Simulation summary

Compound	Space group	Functional	Result
Cu₉ZnAl₂	P4/mmm	r2SCAN	CIELAB lightness L* 82; CIELAB a* 21; CIE 1976 b* coordinate 14; CIELAB chroma 25
Ca₂MnNi₄Ge₃	P-4m2	r2SCAN	maximum sphere-projected spin moment 3.66 Bohr magnetons
V₆NiSb	Pm-3	r2SCAN	absolute value of the spin moment μ_S at the V site (SOC included) 0.43 Bohr magnetons; absolute value of the spin moment μ_S at the Ni site (SOC included) 0.55 Bohr magnetons; total spin moment M_spin with spin–orbit coupling (SOC) 3.93 μB per formula unit
CaF2-type cobalt disilicide	-	r2SCAN	CIELAB lightness L* 57; CIELAB a* 3; CIE 1976 b* coordinate -13; CIELAB chroma 13